Calculated properties

Crystal, Space group, System, Theory, Remark, Result
Cr3HfTi2N6, P3m1, "neutral N vacancy (site 5 of 6), 48-atom cell", HSE06, -, average DOS within approximately ±0.4 eV of the Fermi level 0.185 states/eV per atom; spin polarization near EF -23.08 %; M_tot per cell 29.23 μ_B; maximum atom-resolved spin moment 2.589 μ_B
InGa3Se4, -, sheet, SCAN+rVV10, doubtful, EA 4.1 eV
monoclinic Rh₅PtAl₆ intermetallic, C2/m, -, optB88-vdW, -, average DOS within approximately ±0.4 eV of the Fermi level 0.335 states/eV per atom
trigonal WMo₂S₅Te, P3m1, -, HSE06, -, calculated largest energy gap near the Fermi level 0.316 eV; calculated energy of the lowest unoccupied state relative to the highest occupied state 0.316 eV